Simulation summary

When Sn substituting for Bi in LaGaSbBi [P21] (1 in 8) is calculated with PBEsol, the theoretical electronic gap between occupied and empty levels is 0.000 eV.